Simulation summary

Within HSE, the (010) facet of orthorhombic Ag2SiTe3 [Cmc21, no. 36] (film thickness 11.4 Å) is found to have a computed band gap E_g of 1.50 eV.
Within r2SCAN+rVV10, a neutral vacant Te site in monoclinic CsAuTe2Se [C2/c, no. 15] (periodic cell with 40 atoms) is found to have a computed maximum gap around the Fermi energy of 0.974 eV and a computed energy separation between the highest filled and lowest empty states of 0.974 eV.
A neutral vacant Se site in a sheet of Hf2TaSe6 (36 atoms per supercell, pure elements as reference) was studied in HSE (remark: doubtful: it includes the strain energy of another functional's geometry), where its energy of formation equals 2.96 eV.
Within GGA-PBEsol, the (11-20) facet of trigonal Hf2CN4 [P-3m1, no. 164] (film thickness 8.8 Å) is found to have a conduction band minimum below the vacuum level of 3.06 eV.
The (111) facet of cubic K2IrBr6 (film thickness 17.6 Å) was studied in HISS+SOC, where its average DOS within approximately ±0.2 eV of the Fermi level equals 0.517 states/eV per atom.
orthorhombic Zr2RhCo [Cmcm, no. 63] was studied in r²SCAN, where its cell volume per atom equals 17.2 Å3/atom.
N on the C site (next to 3 Ta and 3 V) in rhombohedral TiTa2VC3 [R3m, no. 160] (1 out of 12) was studied in r²SCAN, where its ΔE_sub equals -1.09 eV.
Sc2TlInSe4 [P2/m] was studied in GGA-PBEsol, where its ΔE_mix vs. R-3m ScInSe2 and R-3m ScTlSe2 equals 1.094 meV per atom.
The (100) facet of orthorhombic BaMgS2 [Pnma, no. 62] (film thickness 10.7 Å) was studied in HSE, where its computed smallest direct gap equals 2.506 eV.
The (100) surface of Sr2NiO3Cl [P4/nmm] (3.8 Å film) was studied in r²SCAN, where its γ_surf equals 0.81 J/m^2.
The (0001) facet of hexagonal U2N3 (film thickness 5.7 Å) was studied in PBEsol+SOC, where its ionization potential (IP) equals 4.02 eV.
A (101) thin film of LaSc5Zn4 (film thickness ~10 Å, plane indexed on the ordered lattice, Zr replacing the outermost Sc atoms) was studied in HSE, where its average DOS within approximately ±0.2 eV of the Fermi level equals 0.651 states/eV per atom.